## NO on p(2×2)-O/Ru(0001), 0.25 ML O in hcp hollows, coverage 0.99 per nm², intact
r2SCAN+rVV10 results
surface deformation energy: 0.51 eV
molecular deformation energy on adsorption: 0.00 eV
adsorbate-slab interaction energy, excluding deformation energies: -3.23 eV
change in nonlocal dispersion energy on adsorption: -0.17 eV
zero-point energy change upon adsorption (ΔZPE): 0.09 eV
harmonic wavenumber of the highest-frequency adsorbate mode: 1847 cm^-1

## hydroxylated wurtzite ZnO(0001) (5.6 bridging OH/nm²), surface O atom (bonded to H and Zn, and to Zr of the adsorbate; donating an H bond to O; 0.5 Å above the adsorbate-free surface's top heavy atom) beside the adsorbed product of the step O-H* + Zr(NMe2)4 → O-Zr(NMe2)3* + HNMe2, coverage 0.92 per nm²
r2SCAN ΔSCF on r2SCAN+rVV10 geometries results
remark: its lab check passed, but had no case like this; the slab has an unscreened polarization field; the product may have lower forms
relaxation contribution to the O 1s chemical shift with respect to the substrate peak: 0.89 eV

## columnar-ordered Sc-substituted wurtzite AlN (Sc on 33.3% of cation sites, filled columns parallel to the c axis), stress-free, Al32Sc16N48 cell, lowest unconstrained path found for polarization reversal in 48 formula units
r2SCAN+rVV10 results
remark: not checked against measurements
energy barrier for polarization reversal: 76.9 meV per formula unit

## unsupported MgO(100) film (NaCl structure, Fm-3m, 8 cation layers), 2×2 cell, with 4 H2O taken up on each face per 35 Å² cell
one-shot HSE06 on r2SCAN+rVV10 orbitals and geometries results
remark: the same calculation in r2SCAN+rVV10 missed its lab check
surface energy γ (mean of both faces, relative to the crystal and free H2O at 0 K): -0.27 J m-2
binding energy per adsorbed H2O relative to the pristine film (negative for favorable binding): -0.686 eV

## ionizing collision of an electron with a free BiI molecule yielding Bi + I⁺ + 2e
PBE0-D3(BJ)//ωB97X-D3(BJ) results
remark: not checked against measurements
thermodynamic threshold energy at 0 K: 12.59 eV

## low-density amorphous structure of InGaZnO4 at 5.24 grams per cubic centimetre, 24 Ga atoms, defect-free, quenched sample 4
LAK on r2SCAN geometries results
remark: such values missed their lab check; a learned potential made the glass
mean absolute ⁷¹Ga quadrupolar coupling constant C_Q over all sites: 15.9 MHz
average absolute ⁷¹Ga NQCC (C_Q) across the 22 sites bonded to 4 O atoms: 15.9 MHz

## LaPdIn2 (space group Cmcm), r2SCAN structure, axes a < c < b
r2SCAN+SOC results
Fermi velocity averaged over the Fermi surface: 3.79 ×10⁵ m/s

## [La(OH)3(H2O)4] species in an aqueous medium, roughly pentagonal bipyramidal, singlet
ωB97M-V/SMD//B3LYP-D4 with no outer waters results
WBI_min(La–OH): 0.31
largest La–hydroxide Wiberg bond order: 0.66
WBI_min(La–OH2): 0.14
highest WBI among the La–H2O bonds: 0.22

## V_O in amorphous In-Ga-Zn-O (In:Ga:Zn = 5:1:3 at. ratio), mean over sites
DD-PBE0 results
remark: a learned potential made the glass; not checked against measurements; leaves out sites that trap nothing, so probably too deep for the whole film; some of its traps are shallow in r2SCAN, and may ionise in a larger cell
trap depth Ec − Et (2+/0): -0.06 eV
thermodynamic transition level ε(+2/0) measured downwards from the CBM, after any downhill hop in each charge state: -0.30 eV
trap depth of ε(+2/0) below the CBM, no hop between the two charge states: 0.10 eV

## clean Mo(110) surface, MoO2Cl2 adsorbed on a full inhibitor layer of methoxytrimethylsilane (bound by SiMe3(OMe) → SiC4H11O* + ½ H2; 2.6 per nm²), less one molecule per cell,, 1.54 nm² cell, gas at 10 Pa
transition-state theory on optB88-vdW//r2SCAN+rVV10 results
remark: not checked against measurements; with estimated vibrations
log10(equilibrium coverage) of the molecularly adsorbed species at 400 °C, as a fraction of sites and with reactions neglected: 0.0

## Ge, titanium on a lattice site, neutral
DFT-HSE06 results
remark: from a small supercell, whose images affect the defect strongly
Ti–Ge distance to the 4 nearest Ge neighbors: 2.52 Å
Ti–Ge bond-stretching force constant (4 nearest Ge neighbours): 7.6 eV/Å²

## the reaction CoCl* + H* → Co* + HCl* on Al/Co-terminated CoAl(110)
rev-vdW-DF2 results
remark: this method puts whole depositions too far uphill; the program warned about an electronic state
reaction energy E_rxn, non-interacting separate adsorbates: 1.99 eV

## periodic stack of TiO2 and SnO2 (100) layers sharing one rutile lattice, 3 and 3 cation planes in turn, stress-free, space group P2, the ideal rutile cell's axes
DFT-PBEsol results
remark: the same calculation in PBEsol on the r2SCAN+rVV10 structure missed its lab check
optical relative permittivity parallel to a: 5.32
ε^∞_bb: 5.60
optical permittivity ε∞ along c: 5.98

## otherwise H-covered Si(001)-2×1, band of the Ge-H stretch of GeH2 bonded to two Si (the lower in wavenumber of 2 such; one mode per cell) at the reacting site before the step Cl* + H* → HCl(g) (with one atom from each of two neighbouring top atoms that aren't dimerised (SiH-Cl and GeH-H); each site atom also has an outer H), 2.4 nm² cell
DFT-PBEsol results
harmonic vibrational wavenumber ν̃: 2007 cm^-1

## pair of neutral He and Al atoms in vacuum, lowest electronic state found, relative to the separate atoms
scalar-relativistic PBE0 results
remark: not checked against measurements
interaction energy ΔE_int at 2 Å: 0.419 eV
interaction energy ΔE_int at 2.2 Å: 0.237 eV
interaction energy ΔE_int at 2.4 Å: 0.128 eV
interaction energy ΔE_int at 2.6 Å: 0.065 eV
interaction energy ΔE_int at 2.8 Å: 0.029 eV

## amorphous Si4O5N2, reaction Si-O + H2O → Si-OH + H-O of one molecule with one Si-O bond, mean over 3 typical bonds
PBE0-D3(BJ) on r2SCAN+rVV10 geometries results
remark: barely checked against measurements; a learned potential made the glass; probably about 0.2 eV too low, to judge by coupled cluster on molecules; at some sites the attacked bond doesn't fully break; at some sites a higher saddle may lie on the way
transition-state energy relative to the gas-phase molecule and pristine glass: 1.67 eV
barrier height from the molecule's lowest-energy configuration adjacent to the bond: 1.99 eV